At the r2SCAN level, S substituting for Se (site 2 of 4) in TlSbSe2 [P1] (1 in 24) shows a lattice constant a of 4.125 Å, a lattice constant b of 9.205 Å, a lattice constant c of 12.97 Å, a mean distance from the doped site to its 5 nearest neighbours of 3.024 Å and a change in volume per atom of -0.222 %. At the PBEsol level, ordered Mo3Sb0.5As0.5 [Pm-3] shows a density of states within about 0.4 eV of the Fermi level of 0.691 states/eV per atom, a shear modulus (Hill average) of 99.77 GPa, a Young's modulus (Hill average) of 263.2 GPa, a highest zone-centre vibration of the computed cell of 264.3 cm⁻¹, an energy of mixing from Mo3As and Mo3Sb in the Pm-3n structure of 21.64 meV/atom and a Poisson's ratio (Hill average) of 0.319. At the rev-vdW-DF2 level, Bi2Te2S [C2/m] shows a shear modulus (Hill average) of 19.73 GPa, a Young's modulus (Hill average) of 49.15 GPa and a Poisson's ratio (Hill average) of 0.245. At the HSE06 level, a neutral Mo vacancy in Mo3Ru [Pm-3n] (32-atom cell) shows a density of states within about 0.4 eV of the Fermi level of 0.808 states/eV per atom. According to PBEsol, the HfPdNiAl(11-20) surface [P-3m1] (10.4 Å film) has a density of states within about 0.2 eV of the Fermi level of 0.650 states/eV per atom. According to r2SCAN, Ti5Te [Cmmm] has a lattice constant a of 4.018 Å, a lattice constant b of 13.18 Å, a lattice constant c of 4.006 Å, a density of 5.743 g/cm³, a mean distance to the nearest neighbour of 2.837 Å and a shortest distance between two atoms of 2.837 Å. According to r2SCAN, the (100) surface of Ag2CuInSe4 [I-42m] (3.6 Å film) has an electron affinity of 5.7 eV. At the PBEsol level, the CaRhN(110) surface [P4/mmm] (5.0 Å film) shows a work function of 3.5 eV. According to optPBE-vdW, Zr6AlGaSe2 [Amm2] has a volume of 22 Å³/atom. According to HSE06, the LiPoO2Br(001) surface [P21/m] (21.5 Å film) has a mean distance to the nearest neighbour of 2.138 Å, a distance between the film's outermost nuclei of 20.25 Å and a shortest distance between two atoms of 1.889 Å. At the r2SCAN level, Hf2CSe MAX phase shows an energy of formation of -1.3 eV/atom. At the PBEsol level, CoPTe [P213] shows a volume of 16 Å³/atom. At the WC level, the (110) surface of PuRu [Pm-3m] (11.7 Å film) (remark: doubtful: it includes the strain energy of another functional's geometry) shows a surface energy of 1.3 J/m2. At the r2SCAN level, a neutral Ar interstitial in HgCrF6 [R-3] (32-atom cell, from the pure elements) (remark: doubtful) shows a defect formation energy of 1.5 eV. At the optB88-vdW level, Lu2SnCl2 [P-3m1] (remark: without LO-TO splitting) shows a top optical phonon of 214 cm-1. According to vdW-DF3-opt1, a Ta dopant on a Sr site in cubic perovskite strontium germanate (1 in 8) (remark: doubtful: it includes the strain energy of another functional's geometry) has a substitution energy of 3.2 eV. At the MS-B86bl level, Hf substituting for Ta in Ta2WGe3Si3 [C2] (1 in 6) shows a density of states within about 0.4 eV of the Fermi level of 0.297 states/eV per atom. At the r2SCAN level, a (110) film of FeCoZn (about 10 Å thick, with Rh for the outermost Co) shows a net moment of 1.3 μB/atom. According to PBEsol, Pu2Ni2Sn [P4/mbm] (remark: not the ground state) has a net moment of 2.0 μB/atom. At the MACE-MPA-0 (machine-learned potential) level, Mn2Ni10Al3Ga [Amm2] shows an energy of formation of -0.3 eV/atom. According to AM05, the Pd3InSn2(110) surface [Cmcm] (12.2 Å film) has a work function of 4.1 eV. According to optB86b-vdW, AgNb3O8 [Cm] has a calculated widest gap near the Fermi level of 1.962 eV and a calculated gap between filled and empty levels of 1.962 eV. According to PBEsol, a neutral Si vacancy in Ti2VSi2Ge [Cmmm] (36-atom cell) has a density of states within about 0.4 eV of the Fermi level of 0.718 states/eV per atom. According to MACE-MPA-0 (machine-learned potential), a neutral B vacancy defect in B2AsP [P-4m2] (32-atom cell, from the pure elements) has a defect formation energy of 2.0 eV. According to HSEsol, Ta substituting for V (site 1 of 2) in ZrV2SnSe8 [P2/m] (1 in 4) has a net spin moment of the cell of 4.048 μB and a largest spin moment on one atom of 1.940 μB. According to M11, HfZr3S4Se4 [P1] has a calculated widest gap near the Fermi level of 5.727 eV and a calculated gap between filled and empty levels of 5.727 eV. According to HSE06, a neutral Li interstitial in NiAl2O4 [Imma] (28-atom cell) has a calculated widest gap near the Fermi level of 3.620 eV, a calculated gap between filled and empty levels of 3.620 eV, a net spin moment of the cell of 7 μB and a largest spin moment on one atom of 1.688 μB. Experimentally, undoped NiAl2O4 (spinel, Fd-3m) has an optical gap of 3.34 eV (ceramic, 298 K, direct-transition plot, UV-Vis absorption). According to LDA, Sr2ZnAsBi [P21/m] has a calculated gap between filled and empty levels of 0.000 eV. At the r2SCAN+SOC level, a neutral Zn vacancy defect (site 1 of 3) in HgZn2S3 [Pmm2] (48-atom cell, from the pure elements) shows a defect formation energy of 4.0 eV. At the HSE06 level, a neutral B interstitial in Hf2WIrO8 [Cmmm] (24-atom cell) (remark: doubtful) shows a net spin moment of the cell of 1 μB and a largest spin moment on one atom of 0.242 μB. According to r2SCAN+rVV10, a neutral Cd-on-S antisite in ordered Mg0.5Cd0.5S [P-4m2] (32-atom cell, from the pure elements) (remark: doubtful: it includes the strain energy of another functional's geometry) has a defect formation energy of 5.7 eV. At the PBEsol level, the BaTiS4(001) surface [C2/c] (13.9 Å film) shows an ionization energy of 5.2 eV.